Computed values

crystal & system & theory & remark & result \\
\hline
gaseous GaHMeCl & name: chlorohydrido(methyl)gallium & binary-encounter-Bethe (BEB) theory on Hartree-Fock orbitals with an ωB97M-V threshold & not checked against measurements & Maxwellian EII rate coefficient at kT_e = 2 eV 1.8e-16 m³/s; Maxwellian EII rate coefficient at kT_e = 3 eV 1.7e-15 m³/s; Maxwellian EII rate coefficient at kT_e = 5 eV 1.2e-14 m³/s; Maxwellian EII rate coefficient at kT_e = 10 eV 6.5e-14 m³/s \\
clean Si(001)-2×1 with one As atom just underneath the site & reaction AsH3(g) → AsH2* + H* (dissociative adsorption) at the two atoms of one dimer (bare Si and bare Si), 2.36 nm² simulation cell & RPBE//r2SCAN+rVV10 & not checked against measurements; its electronic state is in doubt & energy of adsorption before reaction, with negative values for bound states -0.38 eV; reaction energy relative to the separated reactants -1.69 eV \\